DFT results

Crystal & Method & Remark & Segregation energy relative to the most stable site in bulk Rh (negative = favourable) [eV] \\
\hline
intergranular diffusion of S along the Σ9 (221)[1-10] symmetric tilt boundary in fcc Rh & DFT-r2SCAN & this method missed its lab check & -1.64 \\